{"compound": "VIr3", "space_group": "Pm-3m", "method": "TASK", "remark": "not checked against measurements", "combined area of the spin-up and spin-down Fermi surfaces [Å⁻²]": 28.6, "⟨v_F⟩ [×10⁵ m/s]": 7.18, "electronic density of states at the Fermi energy, N(E_F) [states/(eV atom)]": 0.403}
{"compound": "cubic Al2RhLi", "space_group": "Fm-3m", "method": "TASK", "remark": "not checked against measurements", "combined area of the spin-up and spin-down Fermi surfaces [Å⁻²]": 36.5, "⟨v_F⟩ [×10⁵ m/s]": 9.91, "electronic density of states at the Fermi energy, N(E_F) [states/(eV atom)]": 0.324}